Calculations on the electron-induced breakup of a free W(C$_{6}$H$_{6}$) molecule into atomic tungsten, the C$_{6}$H$_{6}$⁺ cation and 2 outgoing electrons with r2SCAN-D4//ωB97X-D3(BJ) (remark: not checked against measurements; a ground state's spin is unsure) yield a thermochemical threshold E$_{th}$(0 K) of 10.79 eV. With PBE0-D3(BJ)//ωB97X-D3(BJ), we obtain for the gas-phase dissociative ionization e⁻ + SnH(OH)3 → SnH(OH)2⁺ + OH + 2 e⁻ (remark: not checked against measurements) a thermochemical threshold E$_{th}$(0 K) of 11.42 eV. With ωB97M-V//ωB97X-D3(BJ), we obtain for the reaction ZrFCl$_{3}$(g) + e⁻ → ZrFCl$_{2}$⁻(g) + Cl(g) (remark: not checked against measurements; a ground state's spin is unsure) a thermochemical threshold E$_{th}$(0 K) of 3.61 eV. Calculations on I⁻ production by DEA to gas-phase FeI(CO)$_{2}$ with Fe(CO)$_{2}$ as the neutral fragment with ωB97M-V//ωB97X-D3(BJ) (remark: not checked against measurements) yield a thermochemical threshold E$_{th}$(0 K) of 0.11 eV. Calculations on the gas-phase ion-pair formation e⁻ + Me-amd → CH3NCCH3⁻ + NMe⁺ (rearranged) + e⁻ (parent molecule: the neutral radical of the N,N'-dimethylacetamidinato ligand) with r2SCAN-D4//ωB97X-D3(BJ) (remark: not checked against measurements) yield a thermochemical threshold E$_{th}$(0 K) of 10.55 eV. Calculations on the gas-phase EI fragmentation Rh(O$_{2}$CH) + e⁻ → [O$_{2}$CH]⁺ (rearrangement ion) + Rh + 2e⁻ with B2GP-PLYP-D3(BJ)//ωB97X-D3(BJ) (remark: not checked against measurements; a ground state's spin is unsure; an atom's spin-orbit lowering may be too small) yield a thermochemical threshold E$_{th}$(0 K) of 11.17 eV. Calculations on the gas-phase electron-impact dissociative ionization e + MoOCl(NH$_{2}$) → MoOCl⁺ + NH$_{2}$ + 2e with ωB97M-V//ωB97X-D3(BJ) (remark: not checked against measurements; a ground state's spin is unsure) yield a thermochemical threshold E$_{th}$(0 K) of 11.99 eV. With PBE0-D3(BJ)//ωB97X-D3(BJ), we obtain for electron-impact ion-pair formation from gas-phase RuHCl giving RuH⁺ and Cl⁻ (remark: not checked against measurements; a ground state's spin is unsure) a thermochemical threshold E$_{th}$(0 K) of 8.24 eV. With CCSD(T)//ωB97X-D3(BJ), we obtain for dissociative electron ionisation of an isolated COCl$_{2}$ molecule into ClCO⁺, atomic chlorine and 2 outgoing electrons (remark: not checked against measurements) a thermochemical threshold E$_{th}$(0 K) of 11.54 eV. With r2SCAN-D4//ωB97X-D3(BJ), we obtain for the breakup of a free Al(NCO) molecule into atomic aluminum and NCO⁻ on electron capture (remark: not checked against measurements) a thermochemical threshold E$_{th}$(0 K) of 1.79 eV. With ωB97M-V//ωB97X-D3(BJ), we obtain for the gas-phase ion-pair formation e⁻ + HfF2(NMe2)2 → HfF2(NMe2)⁺ + NMe2⁻ + e⁻ (remark: not checked against measurements) a thermochemical threshold E$_{th}$(0 K) of 10.38 eV. With CCSD(T)//ωB97X-D3(BJ), we obtain for S⁻ production by DEA to gas-phase MoSF$_{3}$ with MoF$_{3}$ as the neutral fragment (remark: not checked against measurements; some of this molecule's thresholds have a large triples correction) a thermochemical threshold E$_{th}$(0 K) of 1.84 eV.